Co1 Ge7 Ni7 Si1 (space group Cm) (under biaxial strain of +1.5% in the (100) plane) was studied in r²SCAN+rVV10 (remark: doubtful: the average over energy may be far from the value at the Fermi level itself, and can even change the other way), where its average DOS within approximately ±0.4 eV of the Fermi level equals 0.313 states/eV per atom. Ta4O5S5 (space group P-1) was studied in LAK, where its average DOS within approximately ±0.4 eV of the Fermi level equals 0.151 states/eV per atom. ordered W0.25Mo0.75O2 (space group P2/m) was studied in GGA-PBEsol, where its average DOS within approximately ±0.4 eV of the Fermi level equals 0.355 states/eV per atom. Within LDA (VWN), Co1 W1 (space group Pm-3m) is found to have an average DOS within approximately ±0.4 eV of the Fermi level of 1.587 states/eV per atom and a maximum local spin moment of 0.815 Bohr magnetons. Within rSCAN, C3 Ge1 Si2 (space group Cm) is found to have an average DOS within approximately ±0.4 eV of the Fermi level of 0.170 states/eV per atom. Pb6C5Ge (space group P3m1) was studied in r²SCAN, where its average DOS within approximately ±0.4 eV of the Fermi level equals 0.158 states/eV per atom. Hf1 N3 Ti1 Zr1 (space group P-6m2) was studied in DFT-LDA, where its average DOS within approximately ±0.4 eV of the Fermi level equals 0.301 states/eV per atom. Within r²SCAN, ordered Ta0.375Nb0.625N (space group Pm) (at a pressure of 4 GPa) is found to have an average DOS within approximately ±0.4 eV of the Fermi level of 0.167 states/eV per atom. Mo5 N6 Ta1 (space group C2/m) (at a pressure of 6 GPa) was studied in WC, where its average DOS within approximately ±0.4 eV of the Fermi level equals 0.425 states/eV per atom. Within GGA-PBE, HfZrTi2W8 (space group P3m1) is found to have an average DOS within approximately ±0.4 eV of the Fermi level of 0.583 states/eV per atom. Co3 Ni1 Si8 (space group Cmmm) (under biaxial strain of +1% in the (001) plane) was studied in DFT-LDA, where its average DOS within approximately ±0.4 eV of the Fermi level equals 0.267 states/eV per atom, its strain energy per atom equals 2.418 meV atom⁻¹ and its average of the two in-plane principal stresses (tension taken as positive) equals 3.281 GPa. Cr2 Ta1 (space group P63/mmc) was studied in BLYP, where its average DOS within approximately ±0.4 eV of the Fermi level equals 1.051 states/eV per atom. Within LAK, InWO3 (space group Pm-3m) (started as R-3c) (remark: doubtful) is found to have an average DOS within approximately ±0.4 eV of the Fermi level of 0.248 states/eV per atom. Ge1 O8 Si2 W1 (space group Pmmm) was studied in optB86b-vdW, where its average DOS within approximately ±0.4 eV of the Fermi level equals 0.222 states/eV per atom. Within GGA-PBE, ordered VS1.75Se0.25 (space group R3m) (in the unit cell of Hf4S7Se) is found to have an average DOS within approximately ±0.4 eV of the Fermi level of 0.679 states/eV per atom, a spin polarization near E_F of 75.24 % and a maximum local spin moment of 1.198 Bohr magnetons. Within GGA-PBE, Be2 Cr1 (space group P63/mmc) (under biaxial strain of -1.6% in the (10-10) plane) (remark: doubtful) is found to have an average DOS within approximately ±0.4 eV of the Fermi level of 0.372 states/eV per atom, a strain energy per atom of 7.027 meV atom⁻¹ and an average of the two in-plane principal stresses (tension taken as positive) of -7.620 GPa. delta-molybdenum mononitride (space group P63mc) (-2% uniaxial deformation along [0001]) was studied in WC, where its average DOS within approximately ±0.4 eV of the Fermi level equals 0.391 states/eV per atom. Ag5 Cu1 Sn6 (space group P-3m1) ((0001) biaxial strain, ε_∥ = -1.5%, ε_⊥ = 0) was studied in LDA (VWN), where its average DOS within approximately ±0.4 eV of the Fermi level equals 0.327 states/eV per atom. Nb2TiVO8 (space group Pmmm) (-1.5% biaxial strain in the (001) plane) was studied in GGA-PBEsol, where its average DOS within approximately ±0.4 eV of the Fermi level equals 0.484 states/eV per atom, its spin polarization near E_F equals 43.08 %, its maximum local spin moment equals 1.273 Bohr magnetons, its strain energy per atom equals 8.971 meV atom⁻¹ and its average of the two in-plane principal stresses (tension taken as positive) equals -8.691 GPa. Mo2 Re1 S8 Ta1 (space group P2/m) (at a pressure of 4.5 GPa) was studied in LDA (VWN), where its average DOS within approximately ±0.4 eV of the Fermi level equals 0.495 states/eV per atom. Within r²SCAN+SOC, Ti3AlC2 (space group P63/mmc) is found to have an average DOS within approximately ±0.4 eV of the Fermi level of 0.298 states/eV per atom. Within GGA-PBE, In6 Ir1 O8 Si2 (space group Fm-3m) (remark: doubtful) is found to have an average DOS within approximately ±0.4 eV of the Fermi level of 0.140 states/eV per atom. Experiment gives MnAu (body-centred tetragonal, c/a < 1, P4/mmm) an ordered moment of 4.2 μB (for Mn). MnAu (space group Pm-3m) was studied in GGA-PBEsol, where its average DOS within approximately ±0.4 eV of the Fermi level equals 0.593 states/eV per atom and its maximum local spin moment equals 3.752 Bohr magnetons. Within r²SCAN, Ru4PdNi3Si4 (space group Pm) is found to have an average DOS within approximately ±0.4 eV of the Fermi level of 0.670 states/eV per atom. C14 ScFe2 (space group P63/mmc) was studied in DFT-LDA, where its average DOS within approximately ±0.4 eV of the Fermi level equals 1.145 states/eV per atom, its spin polarization near E_F equals -5.22 % and its maximum local spin moment equals 1.224 Bohr magnetons. Within GGA-PBE, Si2 Ta3 W1 (space group C2) (sheared by +1.2% between the [001] and [010] axes) is found to have an average DOS within approximately ±0.4 eV of the Fermi level of 0.636 states/eV per atom, a strain energy per atom of 0.797 meV atom⁻¹ and a stress in shear of 1.369 GPa. Al1 Co8 Ta3 (space group C2/m) (at a pressure of 4.5 GPa) was studied in DFT-LDA, where its average DOS within approximately ±0.4 eV of the Fermi level equals 0.686 states/eV per atom. ScTaGa2 (space group Pmn21) (on the lattice of ScTaSn2) was studied in GGA-PBE, where its average DOS within approximately ±0.4 eV of the Fermi level equals 0.819 states/eV per atom. Within GGA-PBE, TiSnTe4 (space group P-3m1) is found to have an average DOS within approximately ±0.4 eV of the Fermi level of 0.571 states/eV per atom. Within DFT-LDA, Hf2ZrNbO8 (space group P-4m2) (+2.4% biaxial strain in the (001) plane) (remark: doubtful: the average over energy may be far from the value at the Fermi level itself, and can even change the other way) is found to have an average DOS within approximately ±0.4 eV of the Fermi level of 0.250 states/eV per atom. Fe2WMoO8 (space group P2) (+1.6% biaxial strain in the (010) plane, other dimensions held) was studied in GGA-PBE, where its average DOS within approximately ±0.4 eV of the Fermi level equals 0.480 states/eV per atom, its spin polarization near E_F equals -99.47 %, its maximum local spin moment equals 3.634 Bohr magnetons, its strain energy per atom equals 5.446 meV atom⁻¹ and its average of the two in-plane principal stresses (tension taken as positive) equals 5.117 GPa. Within GGA-PBEsol, In1 Se4 V1 (space group P21/c) (-0.5% uniaxial deformation along [010]) is found to have an average DOS within approximately ±0.4 eV of the Fermi level of 0.529 states/eV per atom, a spin polarization near E_F of 13.00 %, a maximum local spin moment of 1.463 Bohr magnetons, a strain energy per atom of 0.210 meV atom⁻¹ and a uniaxial stress (tension positive) of -0.595 GPa.